- Y5Co2Te [I4/mcm]: r2SCAN EFG tensor eigenvalue Vzz for Co -2.27 ×10²¹ V/m², (Vxx − Vyy)/Vzz at the Co site 0.07, size of the Co NMR quadrupolar coupling CQ 23.0 MHz, highest Co NQR frequency 4.93 MHz, EFG tensor eigenvalue Vzz for Te 2.02 ×10²¹ V/m², (Vxx − Vyy)/Vzz at the Te site 0.55